α-quartz SiO2 (P3221), N on O's site next to interstitial Cu, charge -1, spin 1/2, about C1 symmetry, nucleus: O with 2 Si at 1.60 to 1.71 Å, 2.74 Å from the atom with the most spin by DD-PBE0 on HSE06 geometries (remark: this charge is never the stable one) -> ¹⁷O isotropic hyperfine coupling constant -107 MHz, b(¹⁷O) in A∥ = a + 2b -22.3 MHz, nuclear quadrupole coupling constant of ¹⁷O -4.70 MHz, spin-up minus spin-down electron count in the atom's Voronoi cell 0.139 electrons
zinc oxide, complex of a substitutional Al impurity at the Zn site and a Zn-site vacancy, charge +1, spin 1, about Cs symmetry, nucleus: O with 3 Zn at 2.00 to 2.01 Å, with the most spin, mean of 2 alike by HSE06 -> ¹⁷O isotropic hyperfine coupling constant -27.0 MHz, b(¹⁷O) in A∥ = a + 2b -62.7 MHz, nuclear quadrupole coupling constant of ¹⁷O -13.3 MHz, quadrupolar asymmetry parameter η_Q 0.01, spin-up minus spin-down electron count in the atom's Voronoi cell 0.859 electrons, s-projected spin magnetization within the atom's PAW sphere 0.013 electrons
monoclinic HfO2 (P21/c), interstitial Fe, charge +3, spin 3/2, about Ci symmetry, nucleus: O with 1 Fe at 1.84 Å and 3 Hf at 2.17 to 2.23 Å, 1.84 Å from the atom with the most spin, mean of 2 alike by r2SCAN on HSE06 geometries (remark: in a test radical the isotropic part was over 25% off the all-electron value) -> ¹⁷O isotropic hyperfine coupling constant -2.78 MHz, b(¹⁷O) in A∥ = a + 2b 2.50 MHz
monoclinic zirconia, substitutional La impurity at the Zr site, charge +1, spin 1, about C1 symmetry, nucleus: O with 2 Zr at 2.05 to 2.24 Å, 1 O at 2.29 Å and 1 La at 2.36 Å, with the most spin, mean of 2 alike by PBEsol on HSE06 geometries (remark: a lower, rearranged state exists) -> ¹⁷O isotropic hyperfine coupling constant -18.4 MHz, b(¹⁷O) in A∥ = a + 2b -32.2 MHz, nuclear quadrupole coupling constant of ¹⁷O -6.46 MHz, spin-up minus spin-down electron count in the atom's Voronoi cell 0.415 electrons
IGZO (P2/m), complex of a substitutional W impurity at the In site and an In-site vacancy, Ga and Zn ordered in rows, charge +2, spin 1, on the In site with 6 O at a mean 2.19 Å and the In site with 6 O at a mean 2.19 Å, about C2 symmetry, nucleus: O with 2 Ga at 1.87 to 2.20 Å and 2 Zn at 1.97 Å, 2.94 Å from the atom with the most spin, mean of 2 alike by r2SCAN on HSE06 geometries (remark: in a test radical the isotropic part was over 25% off the all-electron value) -> ¹⁷O isotropic hyperfine coupling constant -4.39 MHz, b(¹⁷O) in A∥ = a + 2b -4.83 MHz
zircon-type hafnium silicate, Hf-site vacancy, charge +2, spin 1, about C2 symmetry, nucleus: O with 1 Si at 1.70 Å and 1 Hf at 2.34 Å, with the most spin, mean of 2 alike by DD-PBE0 on HSE06 geometries (remark: the state is in doubt) -> ¹⁷O isotropic hyperfine coupling constant -22.7 MHz, b(¹⁷O) in A∥ = a + 2b -65.8 MHz, nuclear quadrupole coupling constant of ¹⁷O -14.6 MHz, spin-up minus spin-down electron count in the atom's Voronoi cell 0.885 electrons
alpha-alumina (R-3c), Cu in an interstitial position, charge 0, spin 1/2, about C1 symmetry, nucleus: O with 4 Al at 1.84 to 2.10 Å and 1 Cu at 2.35 Å, 2.1 Å from the atom with the most spin by r2SCAN on HSE06 geometries (remark: this charge is never the stable one; in a test radical the isotropic part was over 25% off the all-electron value) -> ¹⁷O isotropic hyperfine coupling constant -163 MHz, b(¹⁷O) in A∥ = a + 2b -13.5 MHz
magnesium oxide, interstitial O, charge -1, spin 1/2, about D3d symmetry, nucleus: O with 3 Mg at 1.85 Å and 1 O at 1.88 Å, part of the defect and with the most spin, mean of 2 alike by r2SCAN on HSE06 geometries (remark: this charge is never the stable one; in a test radical the isotropic part was over 25% off the all-electron value) -> ¹⁷O isotropic hyperfine coupling constant -154 MHz, b(¹⁷O) in A∥ = a + 2b -78.1 MHz